DFT results

| Compound | Space group | System | Method | Density of states N(E) averaged over approximately E_F ± 0.4 eV [states/eV per atom] |
|---|---|---|---|---|
| Ti4CN3 | Pmmm | chlorine atom occupying a nitrogen lattice site (site 2 of 2), 8.33% Cl doping | PBE | 0.416 |